orthorhombic NbO4Ta (#65); r²SCAN; volumetric mass density 7.95 g/cc; E_compound − E_competing phases 96 meV per atom; E_coh 7.08 eV/atom; density of states at the Fermi level 0.45 per eV per atom
tetragonal AgAlCd2Te4 (#121); r²SCAN; volumetric mass density 5.48 g/cc; E_compound − E_competing phases 1 meV per atom; E_coh 2.71 eV/atom
orthorhombic B2W3 (#65); r²SCAN; volumetric mass density 16.59 g/cc; E_coh 7.55 eV/atom; density of states at the Fermi level 0.38 per eV per atom
orthorhombic N4TaY3 (#65); r2SCAN+rVV10; volumetric mass density 7.95 g/cc; E_compound − E_competing phases 64 meV per atom; E_coh 6.87 eV/atom; density of states at the Fermi level 0.21 per eV per atom
Mo5As4 (I4/m); r2SCAN+rVV10; volumetric mass density 8.57 g/cc; E_compound − E_competing phases -64 meV per atom; E_coh 5.02 eV/atom; density of states at the Fermi level 0.40 per eV per atom
tetragonal CuGaMg2S4 (#121); r²SCAN; volumetric mass density 3.13 g/cc; E_compound − E_competing phases 38 meV per atom; E_coh 3.90 eV/atom
orthorhombic B2MoV (#38); r²SCAN; volumetric mass density 7.25 g/cc; E_compound − E_competing phases -10 meV per atom; E_coh 6.41 eV/atom; density of states at the Fermi level 0.44 per eV per atom
Mn2FeB2 (P4/mbm); r²SCAN; volumetric mass density 6.96 g/cc; E_compound − E_competing phases 37 meV per atom; E_coh 5.04 eV/atom; density of states at the Fermi level 0.52 per eV per atom